Crystal & System & Theory & Remark & Binding energy (positive if bound) relative to a free H atom and a free F atom (charge +2 before and after) [eV] & Binding energy (positive if bound) relative to a free H atom and a free F atom (Fermi level at the VBM of β-Ga2O3) [eV] & Binding energy (positive if bound) relative to a free H atom and a free F atom (Fermi level at mid-gap of β-Ga2O3) [eV] \\
\hline
O vacancy with added H and F near the interface of amorphous Al2O3 on β-Ga2O3(-201) & 1.1 Å deep in a-Al2O3, measured from interface 1 & HSE06 & one site in one model; a lower structure may be missing; its depth differs with its charge; not checked against measurements & 9.19 & 9.19 & 9.19 \\